r2SCAN meta-GGA run on indium gallium zinc oxide (No. 10), (Va_{O}–Va_{O}) defect complex, Ga and Zn ordered in rows, charge 0, on the O site with 2 Ga at 1.88 to 2.15 Å and 2 Zn at 1.97 Å, atom: Ga with 3 O at 1.90 to 1.95 Å, 1.6 Å from the defect (remark: the vacancy's electrons may be shared out unevenly) finished: ground-state Bader charge of Ga = 1.10 e, shift in the QTAIM atomic charge of Ga from its value in the defect-free crystal = -0.83 e